Sb substituting for Si in SrAg2SiTe4 (I222) (1 in 4) was studied in GGA-PBEsol, where its substitution energy E_sub equals 0.92 eV.